{"compound": "Ca2LuBiGe2O9", "space_group": "No. 14", "system": "temperature: 300", "method": "Boltzmann equation in PET-MAD, on a structure that the potential relaxed and DFT didn't", "average phonon linewidth as a percentage of frequency at 300 K from a BTE calculation with a machine learning potential (MLP) [%]": 8.80}
{"compound": "CsTlPb2O3", "space_group": "No. 198", "system": "temperature: 300", "method": "Boltzmann equation in PET-MAD, on a structure that the potential relaxed and DFT didn't", "average phonon linewidth as a percentage of frequency at 300 K from a BTE calculation with a machine learning potential (MLP) [%]": 10.28}
{"compound": "NaSrI2Br", "space_group": "No. 62", "system": "temperature: 300", "method": "Boltzmann equation in PET-MAD, on a structure that the potential relaxed and DFT didn't", "average phonon linewidth as a percentage of frequency at 300 K from a BTE calculation with a machine learning potential (MLP) [%]": 8.20}
{"compound": "MoGeAs", "space_group": "No. 12", "system": "temperature: 300", "method": "Boltzmann equation in PET-MAD, on a structure that the potential relaxed and DFT didn't", "average phonon linewidth as a percentage of frequency at 300 K from a BTE calculation with a machine learning potential (MLP) [%]": 0.63, "proportion of lattice thermal conductivity due to interband phonon tunnelling at 300 K (Boltzmann transport, machine-learned interatomic potential) [%]": 0.96, "fraction of the scattering of heat-carrying phonons arising from four-phonon (4ph) processes at 300 K in a Boltzmann transport calculation with a machine learning interatomic potential (MLIP) [%]": 5.1, "cutoff MFP giving half of the total lattice thermal conductivity at 300 K by the BTE with a machine-learned force field [nm]": 44.4}
{"compound": "PbYCuSe3", "space_group": "No. 62", "system": "temperature: 300", "method": "Boltzmann equation in PET-MAD, on a structure that the potential relaxed and DFT didn't", "average phonon linewidth as a percentage of frequency at 300 K from a BTE calculation with a machine learning potential (MLP) [%]": 9.65}
{"compound": "RbCuZnSe2", "space_group": "No. 119", "system": "temperature: 300", "method": "Boltzmann equation in PET-MAD, on a structure that the potential relaxed and DFT didn't", "average phonon linewidth as a percentage of frequency at 300 K from a BTE calculation with a machine learning potential (MLP) [%]": 14.90}
{"compound": "Tb4MgAs4Te", "space_group": "I-4", "system": "temperature: 300", "method": "Boltzmann equation in PET-OMat, on a structure that the potential relaxed and DFT didn't", "average phonon linewidth as a percentage of frequency at 300 K from a BTE calculation with a machine learning potential (MLP) [%]": 1.04, "proportion of lattice thermal conductivity due to interband phonon tunnelling at 300 K (Boltzmann transport, machine-learned interatomic potential) [%]": 8.82, "fraction of the scattering of heat-carrying phonons arising from four-phonon (4ph) processes at 300 K in a Boltzmann transport calculation with a machine learning interatomic potential (MLIP) [%]": 5.0, "cutoff MFP giving half of the total lattice thermal conductivity at 300 K by the BTE with a machine-learned force field [nm]": 75.4}
{"compound": "PbTeO3", "space_group": "No. 76", "system": "temperature: 300", "method": "Boltzmann equation in PET-MAD, on a structure that the potential relaxed and DFT didn't", "average phonon linewidth as a percentage of frequency at 300 K from a BTE calculation with a machine learning potential (MLP) [%]": 8.85}
{"compound": "K3AlCH2Se2", "space_group": "No. 61", "system": "temperature: 300", "method": "Boltzmann equation in PET-MAD, on a structure that the potential relaxed and DFT didn't", "average phonon linewidth as a percentage of frequency at 300 K from a BTE calculation with a machine learning potential (MLP) [%]": 9.19}
{"compound": "Rb3CuGeS4", "space_group": "No. 19", "system": "temperature: 300", "method": "Boltzmann equation in PET-MAD, on a structure that the potential relaxed and DFT didn't", "average phonon linewidth as a percentage of frequency at 300 K from a BTE calculation with a machine learning potential (MLP) [%]": 11.55}
{"compound": "Pb2MoO5", "space_group": "No. 12", "system": "temperature: 300", "method": "Boltzmann equation in PET-MAD, on a structure that the potential relaxed and DFT didn't", "average phonon linewidth as a percentage of frequency at 300 K from a BTE calculation with a machine learning potential (MLP) [%]": 25.98}
{"compound": "K4CaC3N6", "space_group": "No. 229", "system": "temperature: 300", "method": "Boltzmann equation in PET-MAD, on a structure that the potential relaxed and DFT didn't", "average phonon linewidth as a percentage of frequency at 300 K from a BTE calculation with a machine learning potential (MLP) [%]": 13.10}
{"compound": "PdSe5", "space_group": "No. 148", "system": "temperature: 300", "method": "Boltzmann equation in PET-MAD, on a structure that the potential relaxed and DFT didn't", "average phonon linewidth as a percentage of frequency at 300 K from a BTE calculation with a machine learning potential (MLP) [%]": 12.24}
{"compound": "Ni2(SeO3)F2", "space_group": "No. 62", "system": "temperature: 300", "method": "Boltzmann equation in PET-OMat, on a structure that the potential relaxed and DFT didn't", "average phonon linewidth as a percentage of frequency at 300 K from a BTE calculation with a machine learning potential (MLP) [%]": 1.82, "proportion of lattice thermal conductivity due to interband phonon tunnelling at 300 K (Boltzmann transport, machine-learned interatomic potential) [%]": 7.91, "fraction of the scattering of heat-carrying phonons arising from four-phonon (4ph) processes at 300 K in a Boltzmann transport calculation with a machine learning interatomic potential (MLIP) [%]": 4.3, "cutoff MFP giving half of the total lattice thermal conductivity at 300 K by the BTE with a machine-learned force field [nm]": 31.2}
{"compound": "BaZnBr4", "space_group": "No. 14", "system": "temperature: 300", "method": "Boltzmann equation in PET-MAD, on a structure that the potential relaxed and DFT didn't", "average phonon linewidth as a percentage of frequency at 300 K from a BTE calculation with a machine learning potential (MLP) [%]": 8.77}
{"compound": "SnS", "space_group": "No. 198", "system": "temperature: 300", "method": "Boltzmann equation in PET-MAD, on a structure that the potential relaxed and DFT didn't", "average phonon linewidth as a percentage of frequency at 300 K from a BTE calculation with a machine learning potential (MLP) [%]": 8.12}
{"compound": "AlTi(BO3)2", "space_group": "R-3", "system": "temperature: 300", "method": "Boltzmann equation in PET-OMat, on a structure that the potential relaxed and DFT didn't", "average phonon linewidth as a percentage of frequency at 300 K from a BTE calculation with a machine learning potential (MLP) [%]": 0.82, "proportion of lattice thermal conductivity due to interband phonon tunnelling at 300 K (Boltzmann transport, machine-learned interatomic potential) [%]": 1.57, "fraction of the scattering of heat-carrying phonons arising from four-phonon (4ph) processes at 300 K in a Boltzmann transport calculation with a machine learning interatomic potential (MLIP) [%]": 3.4, "cutoff MFP giving half of the total lattice thermal conductivity at 300 K by the BTE with a machine-learned force field [nm]": 36.9}
{"compound": "Rb2CdGeSe4", "space_group": "No. 29", "system": "temperature: 300", "method": "Boltzmann equation in PET-MAD, on a structure that the potential relaxed and DFT didn't", "average phonon linewidth as a percentage of frequency at 300 K from a BTE calculation with a machine learning potential (MLP) [%]": 9.26}
{"compound": "Cs2ThO3", "space_group": "No. 36", "system": "temperature: 300", "method": "Boltzmann equation in PET-MAD, on a structure that the potential relaxed and DFT didn't", "average phonon linewidth as a percentage of frequency at 300 K from a BTE calculation with a machine learning potential (MLP) [%]": 9.42}
{"compound": "Rb6MnInO6", "space_group": "P21", "system": "temperature: 300", "method": "Boltzmann equation in PET-OMat, on a structure that the potential relaxed and DFT didn't", "average phonon linewidth as a percentage of frequency at 300 K from a BTE calculation with a machine learning potential (MLP) [%]": 7.41, "proportion of lattice thermal conductivity due to interband phonon tunnelling at 300 K (Boltzmann transport, machine-learned interatomic potential) [%]": 54.96, "fraction of the scattering of heat-carrying phonons arising from four-phonon (4ph) processes at 300 K in a Boltzmann transport calculation with a machine learning interatomic potential (MLIP) [%]": 18.2, "cutoff MFP giving half of the total lattice thermal conductivity at 300 K by the BTE with a machine-learned force field [nm]": 3.6}
{"compound": "Na4Al4Si19", "space_group": "No. 218", "system": "temperature: 300", "method": "Boltzmann equation in PET-MAD, on a structure that the potential relaxed and DFT didn't", "average phonon linewidth as a percentage of frequency at 300 K from a BTE calculation with a machine learning potential (MLP) [%]": 15.49}